Calculated properties

Formula, Symmetry, Case, Functional, Remark, Result
tetragonal Rh₅AgSn₂, I4₁/amd, -, GGA-PBEsol, -, net spin moment 0.00 Bohr magnetons per atom
Sr4NiOsO8, Cmmm, (010) surface, r2SCAN meta-GGA, -, E_surf 0.76 J m⁻²
TiMo2Au, P4/mmm, -, r2SCAN meta-GGA, the magnetic order is undecided, largest atom-resolved magnetic moment 0.58 Bohr magnetons; net magnetization 0.00 T; modulus of the electron spin polarization P(E_F) 0.00 %; FM stabilisation energy against the most favourable competing order 0.0 meV per magnetic atom
CrNb4V2SiO20, P2, -, r2SCAN meta-GGA, -, incompressibility 49 GPa
orthorhombic ScTi₂Al₃, Cmmm, (010) surface plane, GGA-PBEsol, -, E_surf 1.47 J m⁻²
rhombohedral CoTi₄(PO₄)₆, R3̄, -, r2SCAN+U, -, shear elastic modulus 58 GPa; Young's modulus E 149 GPa
orthorhombic Ti₉O₁₇, Cmcm, -, r2SCAN meta-GGA, -, particle elongation (Gibbs–Wulff construction) 1.26; particle flatness (Wulff model) 1.01; largest {hkl} Wulff area fraction 43 %; average surface energy of the equilibrium crystal shape 0.80 J m⁻²; E_form (5 nm NP) -3.214 eV/atom; degree of sphericity of the equilibrium crystal habit 0.86
hexagonal Tc₃Ni, P6₃/mmc, "(101̄0) surface plane, treated as non-magnetic", r2SCAN meta-GGA, -, work function 4.77 eV
monoclinic Ba₂BS₆, P2₁/c, Cs-on-Ba substitution, "the study of a defect (r2SCAN+rVV10, against HSE06's band edges, with one trapped carrier's self-interaction removed)", -, dopant defect formation energy with E_F at the centre of the gap -0.03 eV
triclinic CuZn₁₄Ga₃Al₆TaV₇N₃₂, P1, Li-on-Zn substitution, "the study of a defect (r2SCAN, against HSE06's band edges, with one trapped carrier's self-interaction removed)", -, "formation energy of the defect with the Fermi level at mid-gap, under growth conditions that favour it 0.55 eV"
orthorhombic Ti₄AgGa₇Al₄, Immm, -, r2SCAN meta-GGA, -, ΔE_f -0.39 eV/atom
La4Si4O13, Pc, -, r2SCAN meta-GGA, -, incompressibility 100 GPa
luzonite-type In₀.₂₅Ga₀.₇₅As, -, (100) surface plane, r2SCAN meta-GGA, -, r2SCAN-calculated energy of nondissociative adsorption of CH₄ -0.06 eV
kyanite-type Al₂GeO₅, P1̄, (100) surface plane, r2SCAN meta-GGA, -, E_surf 1.32 J m⁻²
rhombohedral Sc₃Ta₂Pb₂B₈, R3̄m, -, r2SCAN meta-GGA, -, incompressibility 136 GPa
VCr2, I4/mmm, (102) surface, r2SCAN meta-GGA, -, E_surf 2.71 J m⁻²
tetragonal Zr₆CuAu₂, I4/mmm, (001) surface plane, r2SCAN meta-GGA, -, E_surf 1.49 J m⁻²
tetragonal CaY₆ZrCON₆, P4/mmm, -, r2SCAN+rVV10, -, shear elastic modulus 129 GPa; Young's modulus E 309 GPa
tetragonal Be₅Sb₂Te₄, I4₁/amd, -, a fit to the RPA's screening (on r2SCAN's bands), -, inverse screening radius 1.19 Å⁻¹
orthorhombic Al₂WO₆, Pnma, (100) surface plane, r2SCAN meta-GGA, -, E_surf 1.01 J m⁻²
rhombohedral Ca₆MgO₇, R3̄m, -, r2SCAN meta-GGA, -, cell volume per atom 13.1 A^3/atom
monoclinic TlF₃·H₂O, Cm, -, r2SCAN+rVV10, -, ΔE_f -1.63 eV/atom
hexagonal Nb₃W₂Si₃C, P6₃/mcm, (101̄0) surface plane, r2SCAN+rVV10, -, E_surf 2.63 J m⁻²
rhombohedral Pt₂BP₇F₂₄, R3m, -, HSE06+D3, -, theoretical band gap with SOC 4.08 eV; formation energy with respect to competing phases 69 meV/atom